Q: What does DD-PBE0 on HSE06 geometries give for the Bi–vacancy pair (E center) (Bi_{Si}–Va_{Si}) in elemental silicon (Si) (charge +1, spin 1, about Cs symmetry, nucleus: Si with 4 Si at 2.36 to 2.37 Å, 3.83 Å from the atom with the most spin, mean of 2 alike) (remark: the ground state is unsure; the isotropic part lacks core polarization)?
A: The isotropic ²⁹Si hyperfine coupling a is -9.49 MHz and the axial ²⁹Si hyperfine coupling b (A∥ = a + 2b) is -1.97 MHz.

Q: What does r2SCAN on HSE06 geometries give for interstitial Rh (Rh_{i}) in 4H-carborundum (4H polytype, charge +2, spin 1/2, about Cs symmetry, nucleus: Si with 4 C at 1.85 to 1.94 Å, 2.65 Å from the atom with the most spin) (remark: the isotropic part lacks core polarization)?
A: The isotropic ²⁹Si hyperfine coupling a is -19.8 MHz and the axial ²⁹Si hyperfine coupling b (A∥ = a + 2b) is -1.58 MHz.

Q: What does PBEsol on HSE06 geometries give for a Hf–Mg defect pair (Hf_{Si}–Mg_{Si}) in low quartz (silicon(IV) oxide) (charge -1, spin 1/2, about C1 symmetry, nucleus: Si with 4 O at 1.58 to 1.64 Å, 3.32 Å from the atom with the most spin) (remark: HSE06, which gave the structure, may spread the hole too far; the isotropic part lacks core polarization)?
A: The isotropic ²⁹Si hyperfine coupling a is 12.0 MHz and the axial ²⁹Si hyperfine coupling b (A∥ = a + 2b) is -1.06 MHz.

Task: estimate the HSE06 result for O on N's site next to Si on N's site in beta-Si3N4 (P63/m) (charge -1, spin 1/2, on the N site with 3 Si at a mean 1.74 Å and the N site with 3 Si at a mean 1.74 Å, about C1 symmetry, nucleus: Si with 3 N at 1.75 to 1.78 Å, with the most spin) (remark: the isotropic part lacks core polarization).
Answer: isotropic ²⁹Si hyperfine coupling a -1060 MHz and axial ²⁹Si hyperfine coupling b (A∥ = a + 2b) -48.4 MHz